{"formula": "α-GaN", "case": "B_Ga-Fe_Ga associate, charge +1, spin 3, about C1 symmetry, nucleus: Ga with 4 N at 1.94 to 1.96 Å, 3.18 Å from the atom with the most spin", "xc": "r2SCAN on HSE06 geometries", "remark": "a state with opposed spins is lower; not HSE06's ground state; the isotropic part lacks core polarization; in a test radical the isotropic part was over 25% off the all-electron value", "⁶⁹Ga isotropic hyperfine coupling [MHz]": 5.95, "dipolar hyperfine coupling T(⁶⁹Ga) (A∥ = A_iso + 2T) [MHz]": 1.00}
{"formula": "monoclinic Ga2O3", "case": "Be_Ga-Cl_O associate, charge +1, spin 1/2, on the Ga site with 4 O at a mean 1.84 Å and the O site with 3 Ga at a mean 1.91 Å, about C1 symmetry, nucleus: Ga with 4 O at 1.82 to 1.88 Å, 3.27 Å from the atom with the most spin", "xc": "HSE06 hybrid DFT", "remark": "the isotropic part lacks core polarization", "⁶⁹Ga isotropic hyperfine coupling [MHz]": -35.1, "dipolar hyperfine coupling T(⁶⁹Ga) (A∥ = A_iso + 2T) [MHz]": 0.54}